First-principles data

Calculations on the recoil ejection of ZrF from the surface of initially bare monoclinic ZrO2(-111), then modified (O replaced by 2 F: 10.5 per nm²) (kick along the outward normal to the group ZrF as a whole with ligands that it shared with its neighbours, which has 3 Zr-O, 4 Zr-F and 1 F-Zr bonds to the surface and whose Zr lies 4.33 Å below the highest atom, 1.33 nm² cell at 0 K) with r2SCAN molecular dynamics (remark: not checked against measurements; may be off, as the trajectory didn't conserve energy well) yield an outward kinetic energy left to the ZrF2O once it has escaped (estimated after a recoil of 19.78 eV) of 1.09 eV.